m-HfO2, Ti dopant on a Hf site adjacent to Li in an interstitial position, charge -1, spin 1, about C1 symmetry, nucleus: O with 3 Hf at 2.09 to 2.18 Å and 1 Ti at 2.19 Å, 2.19 Å from the atom with the most spin by DD-PBE0 on HSE06 geometries → ¹⁷O Fermi contact term 2.29 MHz, axial component of the ¹⁷O hyperfine tensor, (A∥ − A_iso)/2 0.77 MHz, local spin population from Voronoi analysis 0.036 electrons
baddeleyite (ZrO2), Sr dopant on a Zr site adjacent to an O monovacancy, charge -1, spin 1/2, on the O site with 3 Zr at a mean 2.09 Å, about C1 symmetry, nucleus: O with 4 Zr at 2.10 to 2.28 Å, 5.54 Å from the atom with the most spin by PBEsol on HSE06 geometries → ¹⁷O Fermi contact term -7.27 MHz, axial component of the ¹⁷O hyperfine tensor, (A∥ − A_iso)/2 -1.54 MHz, nuclear quadrupole coupling constant of ¹⁷O -0.73 MHz, local spin population from Voronoi analysis 0.011 electrons
MgO [Fm-3m], Na on Mg's site next to a vacancy of O, charge 0, spin 1/2, about C4v symmetry, nucleus: O with 6 Mg at 2.09 to 2.11 Å, 4.66 Å from the atom with the most spin, mean of 4 alike by DD-PBE0 on HSE06 geometries → ¹⁷O Fermi contact term -1.12 MHz, axial component of the ¹⁷O hyperfine tensor, (A∥ − A_iso)/2 -0.14 MHz, nuclear quadrupole coupling constant of ¹⁷O -0.04 MHz, local spin population from Voronoi analysis 0.001 electrons
ordered Hf0.5Zr0.5O2 [Pc], Ga dopant on a Hf site adjacent to a La dopant on a Zr site, polar orthorhombic phase, Hf and Zr in alternate (001) planes, charge -1, spin 1/2, about C1 symmetry, nucleus: O with 2 Zr at 2.04 to 2.17 Å and 1 Hf at 2.13 Å, 2.58 Å from the atom with the most spin by DD-PBE0 on HSE06 geometries (remark: this charge is never the stable one) → ¹⁷O Fermi contact term -7.24 MHz, axial component of the ¹⁷O hyperfine tensor, (A∥ − A_iso)/2 -7.12 MHz, nuclear quadrupole coupling constant of ¹⁷O 1.20 MHz, local spin population from Voronoi analysis 0.041 electrons
sapphire (Al2O3), Mg dopant on an Al site adjacent to a Zn dopant on an Al site, charge 0, spin 1, about C1 symmetry, nucleus: O with 2 Al at 1.84 to 1.93 Å, 1 Mg at 1.99 Å and 1 Zn at 2.24 Å, with the most spin by PBEsol on HSE06 geometries → ¹⁷O Fermi contact term -9.16 MHz, axial component of the ¹⁷O hyperfine tensor, (A∥ − A_iso)/2 -35.5 MHz, nuclear quadrupole coupling constant of ¹⁷O -8.03 MHz, local spin population from Voronoi analysis 0.453 electrons
alpha-quartz SiO2 [P3_221], N dopant on an O site adjacent to Li in an interstitial position, charge -1, spin 1/2, about C1 symmetry, nucleus: O with 2 Si at 1.60 to 1.74 Å and 1 Li at 1.85 Å, 1.74 Å from the atom with the most spin by PBEsol on HSE06 geometries (remark: this charge is never the stable one) → ¹⁷O Fermi contact term -168 MHz, axial component of the ¹⁷O hyperfine tensor, (A∥ − A_iso)/2 -12.5 MHz, nuclear quadrupole coupling constant of ¹⁷O -4.61 MHz, local spin population from Voronoi analysis 0.113 electrons
bixbyite In2O3, vanadium dopant on an In site, charge +1, spin 1/2, on the In site with 6 O at a mean 2.19 Å, about C2 symmetry, nucleus: O with 1 V at 1.92 Å and 3 In at 2.26 to 2.31 Å, 1.92 Å from the atom with the most spin, mean of 2 alike by PBEsol on HSE06 geometries → ¹⁷O Fermi contact term -2.57 MHz, axial component of the ¹⁷O hyperfine tensor, (A∥ − A_iso)/2 -3.90 MHz, nuclear quadrupole coupling constant of ¹⁷O 2.15 MHz, local spin population from Voronoi analysis 0.012 electrons
rutile TiO2, Ga dopant on a Ti site adjacent to H in an interstitial position, charge -1, spin 1/2, about C1 symmetry, nucleus: O with 3 Ti at 1.88 to 2.04 Å, 2.04 Å from the atom with the most spin by DD-PBE0 on HSE06 geometries → ¹⁷O Fermi contact term 5.03 MHz, axial component of the ¹⁷O hyperfine tensor, (A∥ − A_iso)/2 -2.24 MHz, nuclear quadrupole coupling constant of ¹⁷O 1.28 MHz, local spin population from Voronoi analysis 0.013 electrons
HfSiO4 [I41/amd], Sc on Hf's site, charge 0, spin 1/2, about C1 symmetry, nucleus: O with 1 Si at 1.67 Å, 1 Hf at 2.16 Å and 1 Sc at 2.71 Å, with the most spin by PBEsol on HSE06 geometries (remark: a lower, rearranged state exists) → ¹⁷O Fermi contact term -21.1 MHz, axial component of the ¹⁷O hyperfine tensor, (A∥ − A_iso)/2 -61.0 MHz, nuclear quadrupole coupling constant of ¹⁷O -5.61 MHz, local spin population from Voronoi analysis 0.401 electrons
β-Ga2O3 [C2/m], Ca on Ga's site next to Fe on Ga's site, charge +1, spin 3/2, on the Ga site with 6 O at a mean 2.00 Å and the Ga site with 6 O at a mean 2.00 Å, about C1 symmetry, nucleus: O with 1 Fe at 1.91 Å and 3 Ga at 1.91 to 2.25 Å, 1.91 Å from the atom with the most spin by DD-PBE0 on HSE06 geometries (remark: the ground state is unsure) → ¹⁷O Fermi contact term -1.81 MHz, axial component of the ¹⁷O hyperfine tensor, (A∥ − A_iso)/2 5.99 MHz, nuclear quadrupole coupling constant of ¹⁷O -6.06 MHz, local spin population from Voronoi analysis -0.092 electrons